{"formula": "CuInP2S6-type monolayer of CuGaP2S6 in its polar form", "case": "polar form with dipole up, applied vertical field D/ε0, positive upward, atoms fixed", "xc": "HSE06 on r2SCAN+rVV10 geometries", "remark": "not checked against measurements", "calculated E_CBM − E_VBM at -2 V/nm [eV]": 2.632, "calculated E_CBM − E_VBM at 0 V/nm [eV]": 2.655, "calculated E_CBM − E_VBM at 2 V/nm [eV]": 2.663}